{"formula": "low-density a-InGaZnO4 model with ρ = 5.53 g·cm⁻³", "case": "Zn atom (bonded to 4 O; 3.29 Å from the defect) at an O vacancy holding one H (charge +1; as H on metal; the missing O was bonded to 1 In and 2 Ga; nearest metals Ga at 1.8 Å, Ga at 1.8 Å, In at 2.2 Å, Zn at 3.4 Å and In at 3.4 Å)", "xc": "r²SCAN", "remark": "such values missed their lab check; a learned potential made the glass", "zinc-67 quadrupolar coupling C_Q [MHz]": 16.5, "η (EFG)": 0.19}